DFT results

* La5As3PSb (space group Cm): PBEsol density of states N(E) averaged over approximately EF ± 0.4 eV 0.220 states/eV per atom, alloy formation enthalpy from the C2/m parent compounds La5P4Sb and La5As4Sb 1.657 meV/atom
* BiCuAuIn (space group P3m1), (11-20) slab, 4.3 Å film: PET-MAD-S 1.6 (machine-learned potential) surface energy γ 0.65 J/m²
* Fe3Co2NiGe3 (space group Amm2): r2SCAN+rVV10 density of states N(E) averaged over approximately EF ± 0.4 eV 0.659 states/eV per atom, spin polarization near the Fermi level -54.00 %, largest atomic spin magnetic moment 2.746 Bohr magnetons
* RuNb3 (space group Immm), (010) slab, 9.0 Å film: r2SCAN average distance from each atom to its closest neighbor 2.703 Å, slab thickness between the outermost nuclei 6.805 Å, minimum interatomic distance 2.583 Å
* Na2Li2IrO4 (space group C2/m), neutral O vacancy (4-fold site), 27-atom cell: HSE06 (remark: doubtful) computed largest Eg near the Fermi energy 0.788 eV
* TiZrHf2N4 (space group P3m1), (11-20) slab, 7.7 Å film: r2SCAN average distance from each atom to its closest neighbor 2.107 Å, slab thickness between the outermost nuclei 6.232 Å, minimum interatomic distance 1.972 Å
* ZnCd3S2Se2 (space group Amm2): HSE06 (remark: doubtful: it includes the strain energy of another functional's geometry) enthalpy of formation -0.59 eV per atom
* K2CuSb (space group Cmcm), Ba substituting for K, 1 in 16: HSE06 computed largest Eg near the Fermi energy 1.565 eV, computed electronic gap between occupied and empty levels 0.000 eV
* Pd4Zr3As4 (space group I-42m): r2SCAN computed band gap 0.64 eV
* AlSrSi2 (space group P-3m1): MACE-MPA-0 (machine-learned potential) elastic stiffness c44 35.65 GPa, polycrystalline Poisson's ratio ν (Hill average) 0.286
* Ti4N (space group Cmmm), neutral nitrogen self-interstitial, 30-atom cell, Ti-rich: TM (remark: doubtful: it includes the strain energy of another functional's geometry) defect formation enthalpy ΔHf -0.21 eV
* Ba3ScBi2O9 (space group P-3m1), neutral Sc-on-Ba antisite (site 2 of 2), 30-atom cell: MS-PBEl density of states N(E) averaged over approximately EF ± 0.4 eV 0.057 states/eV per atom
* TaMo3Se7Te (space group Cm), neutral Se vacancy (site 3 of 7), 24-atom cell: HSE06 density of states N(E) averaged over approximately EF ± 0.4 eV 0.154 states/eV per atom
* Al2Ta5ZrC4 (space group P-3m1), tungsten-on-tantalum substitution (site 3 of 3), 1 in 20: r2SCAN+SOC (remark: doubtful: it includes the strain energy of another functional's geometry) energy of substitution 2.04 eV
* fergusonite NbYO4 (space group C2/c), strontium-on-yttrium substitution, 1 in 8: r2SCAN energy of substitution 4.83 eV
* Rh3Sn (space group Pm-3m), (111) surface, 6.8 Å film: r2SCAN computed band gap 0.00 eV